Computed values

vdW-DF-cx predicts that KNa5H4F2 [No. 65] has a volume of 15 Å³ per atom.
r²SCAN+D3(BJ)-ATM gives Ca2La4In2SO [I4/mmm] a volume of 28 Å³ per atom.
HISS+SOC gives KMg4Sb3 [No. 123] (at a pressure of 2 GPa) a volume of 29 Å³ per atom.
PBEsol gives AuCu2VSe4 [No. 111] a volume of 23 Å³ per atom.
MEAM (force field) gives MoPd4 [No. 87] ((001) biaxial strain, ε = +3%) a volume of 15 Å³ per atom.
r2SCAN predicts that YHfZr [No. 156] has a volume of 26 Å³ per atom.
r2SCAN predicts that MgZn4S3Se2 [R3m] (+2.4% uniaxial strain along [1-100]) has a volume of 22 Å³ per atom.
HISS predicts that VW [Fd-3m] has a volume of 14 Å³ per atom.
r²SCAN+SOC predicts that HfTaRh6 [No. 123] has a volume of 15 Å³ per atom.
PBEsol gives Au4InSn3 [Pmm2] a volume of 22 Å³ per atom.
r²SCAN+SOC predicts that Sr4NiPtCu2P4 [No. 44] ((001) biaxial strain, ε = +1%) has a volume of 21 Å³ per atom.
r²SCAN+D3(BJ)-ATM gives SrBi2ZrO6 [No. 146] (at a pressure of 8 GPa) a volume of 14 Å³ per atom.